Simulation summary

Calculations on the reaction O-H* + Zr(NMe2)4 → O-Zr(NMe2)3* + HNMe2 (first ligand exchange) on (0001)-oriented α-Al2O3 with a hydroxylated surface, 15.3 bridge-bonded OH per nm² (1.37 nm² cell) with HSE06-D3(BJ)//r²SCAN+rVV10 (remark: not checked against measurements) yield an E_ads before reaction (negative = bound) of -1.45 eV, an energy of the separated products relative to the separated reactants of -2.30 eV and an energy of the adsorbed products relative to the separated reactants, before desorption of -2.05 eV. Calculations on the dissociation of adsorbed HN(CH3)2 into adsorbed N(CH3)2 and adsorbed H on the Si-terminated (021) surface of C49-TiSi2 (indexed with a < c < b) with RPBE//rev-vdW-DF2 (remark: not checked against measurements) yield an energy change of the surface reaction, each species adsorbed on its own of -0.11 eV. With transition-state theory on rev-vdW-DF2//r²SCAN+rVV10, we obtain for the reaction HfCl4 → HfCl3* + Cl* at a full inhibitor layer of butylphosphonic acid (bound by BuPO3H2 → PC4H10O3* + ½ H2; 5.4 per nm²), less one molecule per cell, on bare Cu(111) (1.48 nm² cell, gas at 10 Pa) (remark: not checked against measurements; from a constrained structure, not a true saddle; the inhibitors move aside, over an unknown barrier; the reference layer relaxed to a lower form; the top may be a constrained point on the way into the layer; with estimated vibrations) an Arrhenius activation energy for reaction from the adsorbed state (250 °C) of 0.94 eV, a log10 of the forward rate constant from the adsorbed state (s⁻¹) at 250 °C of 3.0, a log10 kr (reverse reaction, kr in s⁻¹) at 250 °C of -7.7 and a log10 of the reaction probability per surface collision at 250 °C of -12.1. With LAK on r²SCAN geometries, we obtain for Ge (Fd-3m) with In on 0.463% of the Ge sites (2.0×10²⁰ cm⁻³) (periodic array of neutral dopants, at the undoped r2SCAN lattice, no spin-orbit coupling, conduction band edge taken at L) (remark: not checked against measurements) an EV − EF (undoped host with the same number of holes in jellium) of 0.150 eV. Calculations on C on N's site in β-Si3N4 in P63/m (in its lowest form at each charge) with DD-r²SCAN (remark: the supercell may bias an open shell's anisotropy; not checked against measurements) yield a minimum principal component of the elastic dipole tensor for q = 0 (positive = expansive) of 1.2 eV, a median of the three elastic dipole tensor eigenvalues for the defect with charge 0 (positive when the crystal tends to expand) of 9.5 eV and a highest principal component of the elastic dipole tensor, P_max (charge state 0, positive for expansion of the host) of 9.5 eV. Calculations on the Si vacancy on Mo/Si-terminated A15 Mo3Si(100) (ideal cut, lowest-energy termination) with RPBE + transition-state theory with r²SCAN vibrations (remark: the same calculation in r2SCAN missed its lab check on pure metals' adatoms; a lower path may exist) yield a log₁₀ defect diffusivity (cm²/s) at 300 °C along the faster of two perpendicular in-plane axes of -22.0, a log₁₀(δD_s in cm³/s) at 100 °C (faster of two orthogonal surface directions, stoichiometric crystal) of -77.5, a log₁₀(δD_s in cm³/s) at 300 °C (faster of two orthogonal surface directions, stoichiometric crystal) of -52.9 and a log₁₀(δD_s in cm³/s) at 400 °C (faster of two orthogonal surface directions, stoichiometric crystal) of -46.0. Calculations on the second transition state in the aqueous cleavage of the Si-Cl bond of Si(OSiH3)3-Cl (a cluster model of SiO2 with leftover Cl) by acid hydrolysis with H3O⁺ (3 further explicit waters, etchant at 1 mol/L, associative path; at this point: Si-Cl breaks and H transfer) with B3LYP-D4/C-PCM yield a Si–Cl distance to the leaving group of 2.613 Å and an imaginary frequency magnitude of 44 cm-1. Calculations on the reaction Rh(C2H4)2Cp(g) + AlCl3(g) + 2 H2(g) → RhAl(s) + CpH(g) + 2 C2H4(g) + 3 HCl(g) with ωB97M(2) with measured sublimation enthalpies and rev-vdW-DF2's formation energy of the solid (remark: the same calculation in ωB97M-V missed its lab check) yield a 298 K reaction enthalpy of 1.44 eV.